compound  space group  method  density of states within about 0.2 eV of the Fermi level [states/eV per atom]
Nb<sub>2</sub>VSi<sub>2</sub>C<sub>5</sub>  P3m1, #156  LDA  0.519